Simulation summary

A Si dangling bond (backed by three Si, a centre of the Pb family) near the interface of SiO2/Si0.75Ge0.25(110) interface with the Si0.75Ge0.25 strained to Si (0.7 Å into the Si0.75Ge0.25 from interface 2, total charge 0, reaction: Si-H → H in one of that atom's back bonds) was studied in HISS (remark: one path at one site in one model; the same calculation in HSE06 missed its lab check), where its activation energy of the forward reaction equals 2.16 eV.
Within HISS, a Si dangling bond (backed by three Si, a centre of the Pb family) near the interface of (001) silicon with a SiO2 overlayer (0.9 Å into the Si from interface 1, total charge 0, reaction: Si-Cl + H2O → Si-OH + HCl) (remark: one path at one site in one model; more than one step, with one saddle converged; not checked against measurements) is found to have an activation energy of the forward reaction of 1.63 eV.